DFT results

Task: estimate the PBEsol result for diamond cubic Si(111) (Fd-3m, cubic) (15.7 Å film, hydrogen-capped).
Answer: valence band maximum below the vacuum level 4.71 eV

Q: What does HSE06@PBE give for the (010) surface of InGaAlN3 (Cm) (8.1 Å film)?
A: The valence band maximum below the vacuum level is 6.26 eV.

Task: estimate the r²SCAN+D4 result for NaBiSSe(11-20) (R3m, rhombohedral) (4.1 Å film).
Answer: valence band maximum below the vacuum level 5.02 eV

Q: What does PBE+D4 give for the (11-20) surface of GaAlNP (P3m1) (5.3 Å film)?
A: The valence band maximum below the vacuum level is 5.48 eV.